Calculations on the neutral arsenic vacancy (V_{As}) (site 2 of 2) in BiY4As2Se [P2/m, #10] (cell size N_atoms = 32) with HSE yield a near-Fermi-level density of states (DOS, window half-width ≈ 0.4 eV) of 0.276 states/eV per atom.
With HISS+SOC, we obtain for zirconium on the calcium site (Zr_{Ca}) in CaC6 [P63/mmc, #194] (substitution level 1/8) a near-Fermi-level density of states (DOS, window half-width ≈ 0.4 eV) of 0.146 states/eV per atom.
Calculations on barium on the strontium site (Ba_{Sr}) in Pd2PtSrAs [C2/m, #12] (substitution level 1/6) with BLYP yield a near-Fermi-level density of states (DOS, window half-width ≈ 0.4 eV) of 0.470 states/eV per atom.
Calculations on Zr substituting for Mg in AlB2-type MgB2 [P6/mmm] (12.5% Zr) with r²SCAN yield a near-Fermi-level density of states (DOS, window half-width ≈ 0.4 eV) of 0.192 states/eV per atom.
With r2SCAN+D3(BJ)+SOC, we obtain for Sc substituting for Au in L12 AuCu3 [Pm-3m] (1 in 8) a near-Fermi-level density of states (DOS, window half-width ≈ 0.4 eV) of 0.294 states/eV per atom.
With r²SCAN, we obtain for Pt substituting for Rh (site 1 of 3) in Sc2Ir3Rh3B4 [P2/m] (1 in 6) a near-Fermi-level density of states (DOS, window half-width ≈ 0.4 eV) of 0.357 states/eV per atom.
Calculations on a neutral Pd vacancy (11-fold site) in BaPd6Si4 [P-6m2] (33-atom cell) with HSE yield a near-Fermi-level density of states (DOS, window half-width ≈ 0.4 eV) of 0.328 states/eV per atom.
Calculations on Mg5VRh6 [Cmmm] with r2SCAN+rVV10 yield a near-Fermi-level density of states (DOS, window half-width ≈ 0.4 eV) of 0.450 states/eV per atom.
With HSE, we obtain for the neutral copper vacancy (V_{Cu}) (5-fold site) in Zn4Cu3La2Mg [P-4m2, #115] (cell size N_atoms = 30) (remark: doubtful: the cells may differ in a second way, such as a distortion that only some of them made, so their differences needn't come from the stated change) a near-Fermi-level density of states (DOS, window half-width ≈ 0.4 eV) of 0.560 states/eV per atom.
With GGA-PBEsol, we obtain for the neutral zirconium vacancy (V_{Zr}) in Zr2C (dizirconium carbide) [P-3m1, #164] (cell size N_atoms = 27) a near-Fermi-level density of states (DOS, window half-width ≈ 0.4 eV) of 0.843 states/eV per atom.
With WC, we obtain for MnCo2Ge [Fm-3m] a near-Fermi-level density of states (DOS, window half-width ≈ 0.4 eV) of 0.395 states/eV per atom, a spin polarization P close to the Fermi level of 67.20 % and a largest local spin magnetic moment μ_spin of 2.957 μ_B. Experimentally, it has an ordered moment of 3.61 μB (for Mn, spin moment, neutron scattering).
With LDA, we obtain for a neutral Ni-on-Ge antisite (9-fold site) in Sc3Ni4Ge4 [Immm] (33-atom cell) (remark: doubtful: the average over energy may be far from the value at the Fermi level itself, and can even change the other way) a near-Fermi-level density of states (DOS, window half-width ≈ 0.4 eV) of 0.617 states/eV per atom.
With HSE, we obtain for palladium on the iridium site (Pd_{Ir}) (next to 8 Ir and 4 Ru) in Ir3Ru [P4/mmm, #123] (substitution level 1/24) a near-Fermi-level density of states (DOS, window half-width ≈ 0.4 eV) of 0.717 states/eV per atom.
With r2SCAN+SOC, we obtain for Ir substituting for W in WAs2 [C2/m] (1 in 12) a near-Fermi-level density of states (DOS, window half-width ≈ 0.4 eV) of 0.351 states/eV per atom.
Calculations on tin on the tantalum site (Sn_{Ta}) in MoNb4Ta2C7 [R-3m, #166] (doped with 25% tin) with BEEF-vdW yield a near-Fermi-level density of states (DOS, window half-width ≈ 0.4 eV) of 0.362 states/eV per atom.
Calculations on a neutral O interstitial in TiRhCu [I4mm] (27-atom cell) with r²SCAN yield a near-Fermi-level density of states (DOS, window half-width ≈ 0.4 eV) of 0.536 states/eV per atom.
Calculations on YCa4Se5 [I4/mmm, #139] with SOGGA yield a near-Fermi-level density of states (DOS, window half-width ≈ 0.4 eV) of 0.182 states/eV per atom.
Calculations on thallium on the gallium site (Tl_{Ga}) (site 2 of 5) in Ga5In4Zn [P1, #1] (substitution level 1/15) with BEEF-vdW yield a near-Fermi-level density of states (DOS, window half-width ≈ 0.4 eV) of 0.395 states/eV per atom.
With HSE, we obtain for the neutral strontium vacancy (V_{Sr}) in Ga3Pt4CaSr2 [P-4m2, #115] (cell size N_atoms = 30) a near-Fermi-level density of states (DOS, window half-width ≈ 0.4 eV) of 0.387 states/eV per atom.
Calculations on hafnium on the tantalum site (Hf_{Ta}) in Au5Ta [Amm2, #38] (substitution level 1/6) with LDA yield a near-Fermi-level density of states (DOS, window half-width ≈ 0.4 eV) of 0.506 states/eV per atom.
With GGA-PBEsol, we obtain for platinum on the nickel site (Pt_{Ni}) in NiNbHfGe2 [C2/m, #12] (substitution level 1/6) a near-Fermi-level density of states (DOS, window half-width ≈ 0.4 eV) of 0.496 states/eV per atom.
Calculations on zirconium on the molybdenum site (Zr_{Mo}) in Al5Mo [P6322, #182] (substitution level 1/8) with LDA yield a near-Fermi-level density of states (DOS, window half-width ≈ 0.4 eV) of 0.252 states/eV per atom.
With r2SCAN+rVV10, we obtain for nickel on the iron site (Ni_{Fe}) in FeTa4P [P4/mcc, #124] (substitution level 1/4) a near-Fermi-level density of states (DOS, window half-width ≈ 0.4 eV) of 0.706 states/eV per atom.
Calculations on Ag6Sn5 [C2/c] with r²SCAN yield a near-Fermi-level density of states (DOS, window half-width ≈ 0.4 eV) of 0.356 states/eV per atom.